First-principles data

Q: What does r²SCAN give for a neutral O-site vacancy in SrTeO3 (space group P2_1/c, no. 14) (in the oxygen-rich limit, 4e position at fractional coordinates 0.22, 0.03, 0.94)?
A: The unrelaxed defect formation energy is 3.50 eV and the change in total magnetization is 0.0 Bohr magnetons.

Task: estimate the r²SCAN result for a neutral Gd-site vacancy in weberite-type NbGd3O7 (space group C222_1, no. 20) (Gd-rich growth conditions, 8c site at fractional coordinates (0.23, 0.27, 0.76)).
Answer: unrelaxed defect formation energy 15.26 eV and change in total magnetization 6 Bohr magnetons

Task: estimate the r²SCAN+rVV10 result for a neutral Ag-site vacancy in CdAg2SiSe4 (space group I-42m, no. 121) (under silver-rich conditions).
Answer: unrelaxed defect formation energy 0.83 eV

Task: estimate the r²SCAN result for a neutral Ga-site vacancy in Sr3GaN3 (strontium gallium nitride) (space group P6_3/m, no. 176) (under gallium-rich conditions).
Answer: unrelaxed defect formation energy 5.99 eV and change in total magnetization 2.9 Bohr magnetons